## amorphous In3GaZn2O8 with an amorphous HfO2 overlayer, O atom (bonded to 3 Hf at 2.00 to 2.10 Å; 2.3 Å from the defect's centre; 3.2 Å into the amorphous HfO2 from the interface) at an O vacancy (charge +2; 5.5 Å into the amorphous HfO2 from the interface) in a stack
HSE06 ΔSCF results
remark: atoms' shifts narrowly missed their lab check; one small model of the interface; includes a wider rearrangement of the stack; atoms move off their sites; not converged with the cell's size
O 1s CLS vs. mean BE inside defect-free a-HfO2: 0.30 eV

## amorphous Al2O3 on amorphous SiO2, O atom (bonded to 3 Al at 1.75 to 1.88 Å; 4.2 Å from the defect's centre; 5.3 Å into the amorphous Al2O3 from the other interface) at interstitial H (charge +1; 5.1 Å into the amorphous Al2O3 from the interface) in a stack
PBEsol ΔSCF on HSE06 geometries results
remark: atoms' shifts narrowly missed their lab check; one small model of the interface; includes a wider rearrangement of the stack
O 1s CLS vs. mean BE inside defect-free a-Al2O3: 0.89 eV
initial-state part of ΔE_B(O 1s) w.r.t. the mean E_B of interior sites in amorphous Al2O3 with the defect absent: 0.94 eV
screening contribution to the O 1s binding-energy shift with respect to the average inside the a-Al2O3 without the defect: -0.05 eV

## SiO2 on Si0.75Ge0.25(001) strained to Si, O atom (bonded to 2 Si at 1.62 Å with an angle of 148°; 2.4 Å from the defect's centre; 5.5 Å into the amorphous SiO2 from the other interface) at an O vacancy (charge 0; 4.5 Å into the amorphous SiO2 from the interface) in a stack
HSE06 ΔSCF results
remark: atoms' shifts narrowly missed their lab check; one small model of the interface; the alloy is an ordered stand-in
E_B(O 1s, with defect) − E_B(O 1s, same atom without defect): -0.11 eV

## amorphous In-Ga-O with In:Ga = 3:1, O atom (neighbours In at 2.11 Å (which has 5 O), In at 2.14 Å (5 O), In at 2.25 Å (5 O), In at 2.55 Å (5 O); 2.35 Å from the defect) at an O vacancy (charge +2; the missing O was bonded to 3 In; nearest metals In at 2.2 Å, In at 2.3 Å, In at 2.4 Å, Ga at 3.6 Å and Ga at 3.8 Å)
HSE06 ΔSCF on r2SCAN geometries results
remark: not checked against measurements; a learned potential made the glass; includes a lasting rearrangement of the glass; without the cell's charged background, about 0.2 eV higher per unit of positive charge
O 1s XPS binding energy shift vs. the mean over O atoms in the defect-free film: 0.74 eV

## amorphous indium gallium zinc oxide with an atomic ratio of In:Ga:Zn = 1:1:2, O atom (neighbours Ga at 1.86 Å (which has 4 O), In at 2.07 Å (6 O), In at 2.09 Å (5 O)), undefected host, quenched structure no. 8
LAK ΔSCF on r2SCAN geometries results
remark: not checked against measurements; a learned potential made the glass
O 1s XPS binding energy shift vs. the mean over O atoms in the defect-free film: 0.23 eV

## hydroxylated hexagonal La2O3(0001) (10.0 OH/nm²), surface O atom (bonded to 5 La; 3.3 Å below the adsorbate-free surface's top heavy atom) beside reacted XeF2 (split into Xe (with no bond to the surface) and 2 × F (on La)), at a coverage of 0.83/nm²
PBEsol ΔSCF on r2SCAN+rVV10 geometries results
remark: its lab check passed, but had no case like this; one of several forms of this termination; the surface is metastable, as it has a lower form; the substrate's O line converged slowly; other products may be lower; a little less sure, as it converged slowly
O 1s core-level shift with respect to the substrate line: -0.27 eV

## α-cristobalite SiO2(101) with 4.9 single silanols per nm², O atom (in C2H6GaO3; bonded to C and O) of the adsorbed product of the step O-GaMe2* + O3 → O-GaMe(OOOMe)* (earlier: GaMe3 binds at O-H and loses Me as CH4), coverage 0.61 per nm²
r2SCAN ΔSCF on r2SCAN+rVV10 geometries results
remark: not checked against measurements; the product may have lower forms
chemical shift ΔE_b of the oxygen 1s binding energy relative to oxygen bonded to oxygen in O3 vapour: -2.76 eV
initial-state part of the O 1s XPS chemical shift relative to oxygen bonded to one neighboring oxygen in O3 vapor: -1.28 eV
screening contribution to the O 1s binding energy shift vs. O bonded to O in gaseous O3: -1.48 eV

## SiO2 on relaxed Si0.25Ge0.75(001), O atom (bonded to 2 Si at 1.64 to 1.65 Å with an angle of 157°; 3.5 Å from the defect's centre; 1.8 Å into the amorphous SiO2 from the interface) at a Ge dangling bond (backed by two Ge and one Si) (charge 0; spin moment 1 μB; 0.5 Å into the Si0.25Ge0.75 from the interface) in a stack
PBEsol ΔSCF on HSE06 geometries results
remark: atoms' shifts narrowly missed their lab check; one small model of the interface; the alloy is an ordered stand-in; the mean of any spin-split line
O 1s CLS vs. mean BE inside defect-free a-SiO2: -0.52 eV

## monoclinic ZrO2 (P21/c), F on O's site next to Sr on Zr's site, charge -1, on the O site with 3 Zr at 2.05 to 2.16 Å, atom: O with 2 Zr at 1.95 to 2.05 Å and 1 Sr at 2.28 Å, 2.3 Å from the defect
HSE06 ΔSCF on r2SCAN geometries results
remark: such values missed their lab check
O 1s core-level shift relative to the same site in the perfect crystal: -0.62 eV
O 1s binding energy minus its site-averaged value in the defect-free lattice: -0.87 eV

## bare (001) surface of monoclinic HfO2, O atom (in C5HF6O2; bonded to C, and to 2 Hf of the surface) of reacted hexafluoroacetylacetone (enol) (split into C5HF6O2 (on Hf and O) and H (on O)), at a coverage of 0.95/nm²
HSE06 ΔSCF on r2SCAN+rVV10 geometries results
remark: not checked against measurements; the surface is metastable, as it has a lower form; other products may be lower
core-level O 1s binding-energy shift relative to O bonded to C in gaseous Hhfac: -1.63 eV

## amorphous HfO2 between TiN(001) electrodes, O atom (bonded to 3 Hf at 1.99 to 2.19 Å; 2.2 Å from the defect's centre; 3.6 Å into the amorphous HfO2 from the electrode's outer plane) at interstitial F (1.7 Å into the amorphous HfO2 from the electrode's outer plane) in a stack
r2SCAN ΔSCF results
remark: atoms' shifts narrowly missed their lab check; one small model of the interface; the stack has a lower, rebuilt form; includes a wider rearrangement of the stack; atoms move off their sites; the shift's zero is unsure by a few tenths of an eV
O 1s XPS peak shift toward higher binding energy relative to the mean line of defect-free a-HfO2 at 3–5.5 Å from the metal: -0.43 eV

## a-Al2O3/1L-MoS2 heterostructure, O atom (bonded to 1 S at 1.51 Å and 1 Al at 1.94 Å with an angle of 146°; 0.0 Å from the defect's centre; 0.1 Å into the amorphous Al2O3 from the interface) at an O dangling bond (backed by two Al) (charge +1; 0.1 Å into the amorphous Al2O3 from the interface) in a stack
r2SCAN ΔSCF on HSE06+D3(BJ) geometries results
remark: atoms' shifts narrowly missed their lab check; one small model of the interface; includes a wider rearrangement of the stack; atoms move off their sites; the defect has rebonded away from its first site
O 1s CLS vs. mean BE inside defect-free a-Al2O3: 1.12 eV

## amorphous In-Ga-Zn oxide (In:Ga:Zn = 1:3:2), O atom (neighbours Ga at 1.80 Å (which has 4 O), Zn at 1.94 Å (4 O), Zn at 1.98 Å (4 O)), defect-free, quenched sample 8
r2SCAN ΔSCF results
remark: not checked against measurements; a learned potential made the glass
O 1s XPS binding energy shift vs. the mean over O atoms in the defect-free film: -0.26 eV

## amorphous In-Ga-O with In:Ga = 2:1, O atom (of a hydroxyl; neighbours Ga at 2.04 Å (which has 6 O), In at 2.32 Å (5 O), In at 2.39 Å (6 O); H at 0.971 Å; 0.97 Å from the defect) at interstitial H (charge +1; as a hydroxyl; nearest metals Ga at 2.4 Å, In at 2.6 Å, Ga at 2.9 Å, In at 2.9 Å and In at 3.1 Å)
LAK ΔSCF on r2SCAN geometries results
remark: a learned potential made the glass; without the cell's charged background, about 0.2 eV higher per unit of positive charge
O 1s XPS binding energy shift vs. the mean over O atoms in the defect-free film: 1.96 eV

## amorphous In-Zn-O with In:Zn = 1:2, O atom (neighbours Zn at 1.93 Å (which has 3 O), Zn at 2.01 Å (4 O), In at 2.18 Å (6 O), In at 2.20 Å (5 O); 2.59 Å from the defect) at an O vacancy (charge +2; the missing O was bonded to 3 In and 1 Zn; nearest metals In at 2.2 Å, Zn at 2.2 Å, In at 2.5 Å, In at 2.5 Å and Zn at 3.2 Å)
LAK ΔSCF on r2SCAN geometries results
remark: not checked against measurements; a learned potential made the glass; includes a lasting rearrangement of the glass; without the cell's charged background, about 0.2 eV higher per unit of positive charge
O 1s XPS binding energy shift vs. the mean over O atoms in the defect-free film: 0.31 eV

## bare anatase TiO2(101), O atom (bonded to C, and to Ti of the surface) of intact adsorbed acetic acid, coverage 0.86 per nm²
HSE06 ΔSCF on r2SCAN+rVV10 geometries results
remark: not checked against measurements
O 1s XPS chemical shift referenced to the O atom bonded to C in the free AcOH molecule: -0.23 eV

## bare NiSi(010), in the setting Pnma, whose b is the shortest axis, O atom (bonded to C and Ti, and to Ni of the surface) of intact adsorbed Ti(OiPr)4, coverage 0.44 per nm²
RPBE ΔSCF on r2SCAN+rVV10 geometries results
remark: not checked against measurements; the thin slab distorts; the surface is metastable, as it has a lower form; partly dissociated, with a bond stretched by over 18%
core-level O 1s binding-energy shift (relative to O bonded to C and Ti in gaseous Ti(OiPr)4, after adding the adsorbate-free surface's work function): -0.26 eV

## amorphous indium gallium zinc oxide with an atomic ratio of In:Ga:Zn = 2:1:3, O atom (neighbours Zn at 2.04 Å (which has 5 O), In at 2.07 Å (4 O), In at 2.12 Å (5 O), Zn at 2.14 Å (5 O); 2.73 Å from the defect) at an O vacancy (charge 0; the missing O was bonded to 2 In and 1 Zn; nearest metals In at 1.7 Å, In at 2.2 Å, Zn at 2.4 Å, In at 3.0 Å and In at 3.1 Å)
HSE06 ΔSCF on r2SCAN geometries results
remark: not checked against measurements; a learned potential made the glass
O 1s XPS binding energy shift vs. the mean over O atoms in the defect-free film: -0.15 eV

## α-SnO (P4/nmm), N on O's site next to interstitial H, charge 0, atom: O with 4 Sn at 2.10 to 2.26 Å, 4.0 Å from the defect
PBEsol ΔSCF on r2SCAN geometries results
remark: such values missed their lab check
O 1s binding energy shift with respect to the pristine bulk: 0.32 eV

## amorphous indium gallium zinc oxide with an atomic ratio of In:Ga:Zn = 1:2:1, O atom (neighbours Ga at 1.88 Å (which has 4 O), Ga at 1.94 Å (5 O), Ga at 1.96 Å (4 O); 3.22 Å from the defect) at an O vacancy holding one H (charge +1; as H on metal; the missing O was bonded to 1 In and 2 Ga; nearest metals Ga at 1.8 Å, Ga at 2.2 Å, In at 3.3 Å, In at 3.4 Å and Ga at 3.5 Å)
LAK ΔSCF on r2SCAN geometries results
remark: not checked against measurements; a learned potential made the glass; without the cell's charged background, about 0.2 eV higher per unit of positive charge
O 1s XPS binding energy shift vs. the mean over O atoms in the defect-free film: 0.81 eV

## (001) silicon with HfO2 over an interlayer of SiO2, O atom (bonded to 4 Hf at 2.10 to 2.50 Å; 5.2 Å from the defect's centre; 3.1 Å into the amorphous HfO2 from the SiO2/HfO2 interface nearest the channel's upper face) at an O vacancy (charge 0; 4.5 Å into the amorphous HfO2 from the SiO2/HfO2 interface nearest the channel's upper face) in a stack
HSE06 ΔSCF results
remark: atoms' shifts narrowly missed their lab check; one small model of the interface
E_B(O 1s, with defect) − E_B(O 1s, same atom without defect): 0.04 eV

## SiO2/Si(111), O atom (bonded to 2 Si at 1.61 to 1.62 Å with an angle of 124°; 3.4 Å from the defect's centre; 5.8 Å into the amorphous SiO2 from the interface) at an O vacancy (charge 0; 2.5 Å into the amorphous SiO2 from the interface) in a stack
PBEsol ΔSCF on HSE06 geometries results
remark: atoms' shifts narrowly missed their lab check; one small model of the interface
E_B(O 1s, with defect) − E_B(O 1s, same atom without defect): 0.05 eV
ΔE_B^initial(O 1s) vs. the same atom without the defect: 0.07 eV
final-state component of the O 1s CLS vs. the same atom in the defect-free cell: -0.02 eV

## HfO2/SiO2 on Si0.75Ge0.25(001) pseudomorphically strained to Si, O atom (bonded to 2 Si at 1.60 to 1.64 Å with an angle of 143°; 5.0 Å from the defect's centre; 1.1 Å into the amorphous SiO2 from the Si0.75Ge0.25/SiO2 interface at the channel's upper face) at a Si vacancy with added 3 H (charge -1; 3.2 Å into the Si0.75Ge0.25 from the Si0.75Ge0.25/SiO2 interface at the channel's upper face) in a stack
PBEsol ΔSCF on HSE06 geometries results
remark: atoms' shifts narrowly missed their lab check; one small model of the interface; the alloy is an ordered stand-in
E_B(O 1s, with defect) − E_B(O 1s, same atom without defect): -0.19 eV
ΔE_B^initial(O 1s) vs. the same atom without the defect: -0.23 eV
final-state component of the O 1s CLS vs. the same atom in the defect-free cell: 0.04 eV

## HfZrO4 (Pc), Sr on Hf's site next to Sr on Hf's site, polar orthorhombic phase, Hf and Zr in alternate (001) planes, charge -2, atom: O with 1 O at 1.50 Å, 1 Zr at 2.11 Å, 2 Sr at 2.34 to 2.47 Å and 1 Hf at 2.81 Å, 2.3 Å from the defect
r2SCAN ΔSCF results
remark: such values missed their lab check; less sure, as charge may have moved towards the hole
O 1s core-level shift relative to the same site in the perfect crystal: 2.39 eV
O 1s binding energy minus its site-averaged value in the defect-free lattice: 2.17 eV
final-state term of the O 1s CLS (referenced to the equivalent site in the defect-free bulk): 0.01 eV